Computed values

Crystal	Symmetry	Functional	Remark	Result	lab value
AgFe$_2$OF$_5$	No. 44	r2SCAN+U	-	maximum local moment m$_{max}$ 3.86 μ_B; saturation magnetic polarisation J$_s$ 0.00 T; energy advantage of parallel spin alignment over the best alternative arrangement -208 meV per magnetic atom	-
Tl$_2$AgNiF$_5$	No. 123	r2SCAN+U	-	maximum local moment m$_{max}$ 1.72 μ_B; saturation magnetic polarisation J$_s$ 0.00 T; energy advantage of parallel spin alignment over the best alternative arrangement -32 meV per magnetic atom	-
orthorhombic CuGeO$_3$	-	r2SCAN	-	maximum local moment m$_{max}$ 0.69 μ_B; saturation magnetic polarisation J$_s$ 0.00 T; energy advantage of parallel spin alignment over the best alternative arrangement -26 meV per magnetic atom	-
Mn$_3$VO$_6$	No. 5	r2SCAN+U	the magnetic order is undecided	maximum local moment m$_{max}$ 4.10 μ_B; saturation magnetic polarisation J$_s$ 0.00 T; energy advantage of parallel spin alignment over the best alternative arrangement -33.9 meV per magnetic atom	-
ScCoBe	No. 63	r2SCAN	-	maximum local moment m$_{max}$ 1.37 μ_B; saturation magnetic polarisation J$_s$ 0.30 T; magnitude of the spin polarization at the Fermi level 2 %; energy advantage of parallel spin alignment over the best alternative arrangement 20 meV per magnetic atom	-
Fe$_3$OsSb$_8$	No. 10	r2SCAN	the magnetic order is undecided	maximum local moment m$_{max}$ 1.72 μ_B; saturation magnetic polarisation J$_s$ 0.00 T; magnitude of the spin polarization at the Fermi level 0.0 %; energy advantage of parallel spin alignment over the best alternative arrangement -6 meV per magnetic atom	-
Gd$_2$YbSnC	No. 123	r2SCAN	-	maximum local moment m$_{max}$ 6.96 μ_B; saturation magnetic polarisation J$_s$ 1.37 T; magnitude of the spin polarization at the Fermi level 92 %; energy advantage of parallel spin alignment over the best alternative arrangement 1 meV per magnetic atom	-
MnTe	No. 164	r2SCAN+rVV10	-	maximum local moment m$_{max}$ 4.26 μ_B; saturation magnetic polarisation J$_s$ 0.00 T; energy advantage of parallel spin alignment over the best alternative arrangement -244 meV per magnetic atom	MnTe (NiAs type, P63/mmc): ordered moment 5 μB (for Mn)
Ti$_2$O$_2$(BO$_3$)	No. 15	PBE	-	maximum local moment m$_{max}$ 0.35 μ_B; saturation magnetic polarisation J$_s$ 0.15 T; magnitude of the spin polarization at the Fermi level 100 %; energy advantage of parallel spin alignment over the best alternative arrangement 1 meV per magnetic atom	-
Ti3Co6Ge2As	I4/mmm	r2SCAN	-	maximum local moment m$_{max}$ 1.29 μ_B; saturation magnetic polarisation J$_s$ 0.55 T; magnitude of the spin polarization at the Fermi level 100 %; energy advantage of parallel spin alignment over the best alternative arrangement 111 meV per magnetic atom	-
Eu2Pd5AuH	Ima2	r2SCAN	the magnetic order is undecided	maximum local moment m$_{max}$ 6.57 μ_B; saturation magnetic polarisation J$_s$ 0.00 T; magnitude of the spin polarization at the Fermi level 1 %; energy advantage of parallel spin alignment over the best alternative arrangement -2 meV per magnetic atom	-
AgRuF$_6$	No. 148	PBE	-	maximum local moment m$_{max}$ 1.53 μ_B; saturation magnetic polarisation J$_s$ 0.00 T; energy advantage of parallel spin alignment over the best alternative arrangement -3 meV per magnetic atom	-
Li$_2$TiVO$_4$	No. 10	r2SCAN+U	the magnetic order is undecided	maximum local moment m$_{max}$ 2.14 μ_B; saturation magnetic polarisation J$_s$ 0.00 T; magnitude of the spin polarization at the Fermi level 0.0 %; energy advantage of parallel spin alignment over the best alternative arrangement -223 meV per magnetic atom	-
Fe$_3$NiAs$_4$	No. 26	r2SCAN	-	maximum local moment m$_{max}$ 2.24 μ_B; energy advantage of parallel spin alignment over the best alternative arrangement -99 meV per magnetic atom	-
CdMn$_3$O$_4$	No. 186	r2SCAN+U	-	maximum local moment m$_{max}$ 4.04 μ_B; saturation magnetic polarisation J$_s$ 0.00 T; energy advantage of parallel spin alignment over the best alternative arrangement -80 meV per magnetic atom	-
Rb$_2$FeF$_5$	No. 123	r2SCAN+U	-	maximum local moment m$_{max}$ 4.04 μ_B; saturation magnetic polarisation J$_s$ 0.00 T; energy advantage of parallel spin alignment over the best alternative arrangement -51 meV per magnetic atom	Rb2FeF5 (Pnma): ordered moment 3.4 μB (for Fe, extrapolated to low temperature, non-collinear, neutron diffraction)